Compound	Symmetry	System	Functional	Remark	Result
Zn₅La	P6/mmm	-	DFT-PBEsol	-	ρ0 × λ (∥ c) 12.64 10⁻¹⁶ Ω m²
TaHfN₂	P-6m2	-	DFT-PBEsol	-	ρ0 × λ (∥ c) 7.914 10⁻¹⁶ Ω m²
PdRuHfSi₂	I-4m2	on the lattice of HfRuNiSi2	DFT-PBEsol	-	ρ0 × λ (∥ c) 8.017 10⁻¹⁶ Ω m²
anti-CdI2-type tantalum hemicarbide	-	at 6 GPa	DFT-PBEsol	-	ρ0 × λ (∥ c) 19.76 10⁻¹⁶ Ω m²
ZrTi2C3	P-3m1	-	DFT-PBEsol	-	ρ0 × λ (∥ c) 22.66 10⁻¹⁶ Ω m²
AlCu	P3m1	-	DFT-r2SCAN	-	ρ0 × λ (∥ c) 10.60 10⁻¹⁶ Ω m²
antiperovskite MgCNi₃	-	-3% biaxial strain in the (001) plane, other dimensions held	DFT-PBEsol	-	ρ0 × λ (∥ c) 10.24 10⁻¹⁶ Ω m²; E_strained − E_unstrained 30.65 meV per atom; average of the two in-plane principal stresses (tension taken as positive) -16.63 GPa
Na₂F	P-3m1	-	DFT-r2SCAN	doubtful	ρ0 × λ (∥ c) 807.4 10⁻¹⁶ Ω m²
Hf2TiN3	P-3m1	on the lattice of Hf2TiC3	DFT-PBEsol	-	ρ0 × λ (∥ c) 9.447 10⁻¹⁶ Ω m²
RuO2	P42/mnm	-1.5% biaxial strain in the (001) plane	DFT-PBEsol	-	ρ0 × λ (∥ c) 11.70 10⁻¹⁶ Ω m²; E_strained − E_unstrained 6.118 meV per atom; average of the two in-plane principal stresses (tension taken as positive) -6.718 GPa
Pd2AuInSn	P3m1	-	DFT-r2SCAN	-	ρ0 × λ (∥ c) 14.11 10⁻¹⁶ Ω m²
diniobium carbide	P-3m1	-	DFT-r2SCAN	-	ρ0 × λ (∥ c) 22.96 10⁻¹⁶ Ω m²